First-principles data

Formula & Symmetry & Case & Theory & Bulk modulus [GPa] & measured \\
\hline
LaTh3N4 & Cmmm & - & r2SCAN+rVV10 & 175 & - \\
Sc3GaC & Pm-3m & - & DFT-r2SCAN & 108 & - \\
gamma′-Fe3PtN & - & - & DFT-r2SCAN & 217 & - \\
Cu4Mo5O17 & P-1 & - & r2SCAN+U+rVV10 & 85 & - \\
Zn5Te4Se & P3m1 & - & r2SCAN+rVV10 & 54 & - \\
Pt3Te2 & R32 & - & r2SCAN+rVV10 & 126 & - \\
Fe6Ga & R-3m & - & DFT-r2SCAN & 171 & - \\
TiMoC2 & R-3m & - & DFT-r2SCAN & 310 & - \\
Fe7Ni2 & P-3m1 & - & DFT-r2SCAN & 186 & - \\
half-Heusler LiMgSb & F-43m & - & r2SCAN+rVV10 & 39 & - \\
Ti3GeC2 & P6_3/mmc & NM calculation & DFT-r2SCAN & 188 & Ti3GeC2 (P63/mmc): bulk modulus 179 GPa (anvil cell compression) \\
Li8Sb2Te & I4/mmm & - & DFT-r2SCAN & 31 & - \\
Ti6NbRh5 & Immm & - & DFT-r2SCAN & 196 & - \\
NaCaCl3 & R-3 & - & DFT-r2SCAN & 26 & - \\
YFe & R-3m & - & DFT-r2SCAN & 33 & - \\
Ba5La3Se8 & R-3m & - & DFT-r2SCAN & 50 & - \\
GaSe2 & P-1 & - & r2SCAN+rVV10 & 23 & - \\
Ti3Zn2O & P4_132 & - & DFT-r2SCAN & 150 & - \\
Hf2Co3Ni4 & C2/m & - & DFT-r2SCAN & 197 & - \\
Pt2CuIn & P4/mmm & - & DFT-r2SCAN & 190 & - \\
CaIn3 & Pm-3m & - & DFT-r2SCAN & 42 & - \\
Ca3Co2O7 & Cmc2_1 & - & DFT-r2SCAN & 158 & - \\
Te2O5 & P2_1 & - & r2SCAN+rVV10 & 56 & - \\
CoSi2 & I4/mcm & - & DFT-r2SCAN & 195 & CoSi2 (Fm-3m): bulk modulus 158 GPa (298 K, 660 Å film on Si(100), from fitted C11 and C12, Brillouin scattering) \\